Computed values

Calculations on tetragonal C8H24N2O4S [P42/nmc, #137] with r2SCAN+rVV10 yield an average volume per atom of 7.6 Å^3/atom.
With r2SCAN+rVV10, we obtain for tetragonal OsOCl3 [P42/mnm, #136] a convex hull distance ΔE_hull of 0.0 meV per atom, a cohesion energy of 3.89 eV atom⁻¹, a density of 5.03 g cm⁻³ and a formation enthalpy with spin-orbit coupling of -0.827 eV atom⁻¹.
Calculations on rhombohedral sodium niobium oxide (Na2Nb4O11) [R-3c, #167] with r2SCAN shifted to the HSE06 gap yield a n(0) of 2.25, an electronic contribution to the dielectric constant of 5.05, a refractive index at a wavelength of 589 nm of 2.34, a long-wavelength birefringence of 0.095, a birefringence (λ = 589 nm) of 0.114 and an Abbe number Vd of 19.
With r2SCAN+rVV10, we obtain for monoclinic KSc5Po8 [C2/m, #12] a theoretical VBM–CBM gap of 0.32 eV.
With r2SCAN+SOC, we obtain for tetragonal Ti-Nb-Al compound Ti5NbAl2 [I4/mmm, #139] an orbital moment per Nb atom (M ∥ c) of -0.005 μ_B and an orbital moment μL of Nb for spins parallel to the a axis of -0.005 μ_B.
With r²SCAN, we obtain for LaPt4In [Cmmm] a 5d orbital population per La atom (occupied states) of 2.0, an EF-referenced center of mass of the occupied La 5d partial DOS of -3.27 eV, a 4f orbital population per La atom (occupied states) of 0.2, an EF-referenced center of mass of the occupied La 4f partial DOS of -2.31 eV, a 5d orbital population per Pt atom (occupied states) of 9.0 and an EF-referenced center of mass of the occupied Pt 5d partial DOS of -3.27 eV.
Calculations on monoclinic barium manganese sulfide (BaMnS3) [C2/c, #15] with r²SCAN yield an absolute value of the nuclear quadrupole coupling constant of manganese of 10.8 MHz and a maximum manganese nuclear quadrupole resonance (NQR) frequency of 3.00 MHz.
With r2SCAN+rVV10, we obtain for rhombohedral SrCaAsI [R3m, #160] an average volume per atom of 32.9 Å^3/atom.
Calculations on C10H24Br6Ga2P2 [P-1] with r2SCAN+rVV10 yield an average electron effective mass of 1.50 m_0.
With r2SCAN+rVV10, we obtain for hexagonal cesium dysprosium sulfide (CsDyS2) [P63/mmc, #194] an energy offset between the first and second valence bands of 0.00 eV.
Calculations on orthorhombic sodium copper vanadium fluoride (Na2CuVF7) [Pnma, #62] with r2SCAN+U yield an absolute value of the nuclear quadrupole coupling constant of vanadium of 10.9 MHz and a maximum vanadium nuclear quadrupole resonance (NQR) frequency of 2.22 MHz.
Calculations on monoclinic C6H18N2O6S2Zn [C2/c, #15] with r2SCAN+rVV10 yield a shortest N–H distance of 1.04 angstrom, a shortest H–C distance of 1.09 angstrom, a shortest O–S distance of 1.52 angstrom and a shortest Zn–O distance of 1.93 angstrom.
With r²SCAN, we obtain for tetragonal Mg-Hf-Pt compound MgHf2Pt2 [P4/mbm, #127] an elastic constant C11 of 193 GPa, an elastic constant C12 of 132 GPa, an elastic constant C13 of 127 GPa, an elastic constant C33 of 212 GPa, an elastic constant C44 of 58.2 GPa and an elastic constant C66 of 72.7 GPa.
With r²SCAN, we obtain for orthorhombic Hf-Ir-Zn compound Hf3Ir2Zn [Cmmm, #65] a Drude plasma frequency of 4.50 eV, an rms band velocity at the Fermi level of 4.72 ×10⁵ m/s, a ρ0λ product of 12.1 ×10⁻¹⁶ Ω m², a plasma frequency along the direction where it is lowest of 3.42 eV, a maximum plasma frequency of 5.69 eV and a product of resistivity and electron mean free path along the most favourable axis of 7.98 ×10⁻¹⁶ Ω m².
Calculations on Sc3PdGa3Si2 [P-62m] with r²SCAN yield a real part ε1 of the complex permittivity for 633 nm light of 11 and an optical dielectric constant (imaginary part, 633 nm) of 23.
Calculations on tetragonal La-Zr-Au-Al compound La2ZrAu3Al4 [P-4m2, #115] with r²SCAN yield a color coordinate L* of 77, a CIE a* of 3, a b* coordinate in CIELAB colour space of 3 and a C* value in CIELAB color space of 4.